Simulation summary

With PBEsol ΔSCF on r²SCAN+rVV10 geometries, we obtain for a surface O atom (bonded to O and 3 La; 1.4 Å below the adsorbate-free surface's top heavy atom) beside reacted SF6 (split into F4S (on La) and 2 × F (on La)) on pristine (0001) facet of hexagonal-phase La₂O₃ (surface coverage 0.83 nm⁻²) (remark: its lab check passed, but had no case like this; the substrate's O line converged slowly; other products may be lower; a little less sure, as it converged slowly) an oxygen 1s core-electron binding energy shift (ΔCEBE) from the same level in the substrate of 2.95 eV.